Computed values

When the aqueous SiH$_2$(OH)-SnH$_3$ + HF reaction (Si–Sn cleavage, SiGeSn cluster model) (3 additional explicit H₂O, etchant at 1 mol L⁻¹, alternative pathway (direct, no adduct) rather than the lowest found) is calculated with ωB97M-V/C-PCM//B3LYP-D4 (remark: this method missed its lab check), the Gibbs energy barrier at 25 °C (largest rise from the reactants or any minimum reached first) is 64.8 kJ/mol.
We ran RPBE on the CsCl-type IrAl(110) / 4 atomic planes of hcp Ru(0001) / CsCl-type IrAl(110) junction (bottom-up, matched 5:10:5 in-plane cells, ≤ 3.2% lattice strain, aligned close-packed directions) (remark: the same calculation in r2SCAN missed its lab check; an idealized interface) and found that its work of adhesion (between the Ru and the upper IrAl) is 3.44 J/m².
When the gas-phase dissociative electron attachment e⁻ + MoCpCl(CO)2 → MoCl(CO)2⁻ + Cp is calculated with PBE0-D3(BJ)//ωB97X-D3(BJ) (remark: not checked against measurements; a ground state's spin is unsure), the thermochemical threshold energy at 0 K is 1.46 eV.
We ran r2SCAN+rVV10 on an F atom (bonded to W; one of 2 alike) of intact adsorbed WF6 on clean MgO(100) slab (adsorption density 0.71 nm⁻²) (remark: a bond of the surface opens) and found that its bond length F-W is 1.86 Å and its height above the adsorbate-free surface's top heavy atom is 3.9 Å.